Computed values

When the gas-phase abstraction TiCl4 + SiCl3 → TiCl3 + SiCl4 is calculated with ωB97M-V//ωB97X-D3(BJ) (remark: this method missed its lab check on transition metals' reaction enthalpies), the H(products) − H(reactants) at 298 K is -118.4 kJ/mol, the molar Gibbs energy change on reaction at 100 °C and a pressure of 1 bar is -116.2 kJ/mol, the molar Gibbs energy change on reaction at 200 °C and a pressure of 1 bar is -115.4 kJ/mol, the molar Gibbs energy change on reaction at 300 °C and a pressure of 1 bar is -114.5 kJ/mol and the molar Gibbs energy change on reaction at 400 °C and a pressure of 1 bar is -113.5 kJ/mol.